| Crystal | Symmetry | Functional | Calculated Eg [eV] |
|---|---|---|---|
| RbPtTe | P213 | r2SCAN | 0.00 |